First-principles data

With DFT-LDA, we obtain for ZrSi7C8 (P3m1) a lowest zone-center optical phonon frequency (negative if imaginary) of -51.12 cm⁻¹.
With GGA-PBE, we obtain for an isolated sheet of BSb a lowest zone-center optical phonon frequency (negative if imaginary) of 89.75 cm⁻¹.
Calculations on Ta2WMo2C5 (P3m1) with PET-OMAD-S (machine-learned potential) yield a lowest zone-center optical phonon frequency (negative if imaginary) of 80.64 cm⁻¹.
Calculations on SnFCl (P4/nmm) with r2SCAN meta-GGA yield a lowest zone-center optical phonon frequency (negative if imaginary) of -88.16 cm⁻¹.
With optB88-vdW, we obtain for hcp Li (ε_biax = +3.6% in the (11-20) plane) a lowest zone-center optical phonon frequency (negative if imaginary) of 109.3 cm⁻¹.
Calculations on CdSn2ZnO4 (Pmm2) with MACE-MPA-0 (machine-learned potential) (remark: doubtful: it relaxed to a cell whose proportions differ from the given one's by over 8%) yield a lowest zone-center optical phonon frequency (negative if imaginary) of -45.85 cm⁻¹.
With Stillinger-Weber (force field), we obtain for Cd3Zn2S3Se2 (Cm) a lowest zone-center optical phonon frequency (negative if imaginary) of 83.34 cm⁻¹.
Calculations on MgCdTe2 (P-4m2) (uniaxial strain ∥ [001]: -1.2%) with PBE+D3(BJ) yield a lowest zone-center optical phonon frequency (negative if imaginary) of 37.02 cm⁻¹.
Calculations on phenacite-type Ge3N4 with PET-MAD-S 1.6 (machine-learned potential) yield a lowest zone-center optical phonon frequency (negative if imaginary) of 105.7 cm⁻¹.
With PET-OMAD-S+D3(BJ) (machine-learned potential), we obtain for TeCrO6 (Pm) a lowest zone-center optical phonon frequency (negative if imaginary) of 69.59 cm⁻¹.
With non-SCC DFTB (tight binding), we obtain for alpha-quartz SiO2 (ε_biax = +1% in the (0001) plane) a lowest zone-center optical phonon frequency (negative if imaginary) of 104.2 cm⁻¹.
With GGA-PBE, we obtain for alpha-LiAlO2 (uniaxially strained by +2.4% along [1-100], zero transverse strain) a lowest zone-center optical phonon frequency (negative if imaginary) of 205.7 cm⁻¹.
With GGA-PBEsol, we obtain for BaCdFeH6 (F-43m) a lowest zone-center optical phonon frequency (negative if imaginary) of 32.61 cm⁻¹ and a direction-averaged optical dielectric constant of 7.486.
With PET-OMAD-S (machine-learned potential), we obtain for Cu6GaSn (Pmm2) a lowest zone-center optical phonon frequency (negative if imaginary) of 89.97 cm⁻¹.
With EAM (force field), we obtain for CoPtCu (P3m1) a lowest zone-center optical phonon frequency (negative if imaginary) of 75.38 cm⁻¹.
Calculations on BN (Fmm2) (ε_biax = -1.2% in the (010) plane) with optB88-vdW yield a lowest zone-center optical phonon frequency (negative if imaginary) of 705.1 cm⁻¹.